- Ruddlesden–Popper K₃Cd₂F₇: DFT (r2SCAN) K 3p orbital occupancy per atom 6.0, centre of gravity of the occupied K 3p states with respect to the top of the valence band -11.04 eV, Cd 4d orbital occupancy per atom 9.9, centre of gravity of the occupied Cd 4d states with respect to the top of the valence band -5.11 eV, F 2p orbital occupancy per atom 5.8, centre of gravity of the occupied F 2p states with respect to the top of the valence band -1.93 eV
- Fe₂Rh (space group P4/mmm): DFT (r2SCAN) Fe 3d orbital occupancy per atom 6.6, band center ε_3d − EF of occupied Fe states -3.19 eV, Rh 4d orbital occupancy per atom 8.4, band center ε_4d − EF of occupied Rh states -3.18 eV
- Zn₂CrWO₆ (space group P2₁/c): r2SCAN+U O 2p orbital occupancy per atom 5.1, centre of gravity of the occupied O 2p states with respect to the top of the valence band -4.54 eV
- C10H10Br6CuN2 (space group P-1): r2SCAN+rVV10 C 2p orbital occupancy per atom 2.6, centre of gravity of the occupied C 2p states with respect to the top of the valence band -5.60 eV, Br 4p orbital occupancy per atom 5.4, centre of gravity of the occupied Br 4p states with respect to the top of the valence band -1.70 eV
- TiMn₂AlC₂ (space group P6₃/mmc): DFT (r2SCAN) C 2p orbital occupancy per atom 3.3, band center ε_2p − EF of occupied C states -4.55 eV
- Ba2AgO2Cl2 (space group I4/mmm): DFT (r2SCAN) Ag 4d orbital occupancy per atom 9.4, band center ε_4d − EF of occupied Ag states -3.84 eV, Ba 5p orbital occupancy per atom 5.9, band center ε_5p − EF of occupied Ba states -12.16 eV, O 2p orbital occupancy per atom 5.2, band center ε_2p − EF of occupied O states -2.50 eV
- khoharite (Mg₃Fe₂Si₃O₁₂): r2SCAN+U Fe 3d orbital occupancy per atom 5.6, centre of gravity of the occupied Fe 3d states with respect to the top of the valence band -5.56 eV, Si 3p orbital occupancy per atom 0.9, centre of gravity of the occupied Si 3p states with respect to the top of the valence band -4.49 eV, O 2p orbital occupancy per atom 5.2, centre of gravity of the occupied O 2p states with respect to the top of the valence band -2.93 eV
- NiCoTe₄ (space group P2/m): r2SCAN+rVV10 Te 5p orbital occupancy per atom 4.2, band center ε_5p − EF of occupied Te states -3.49 eV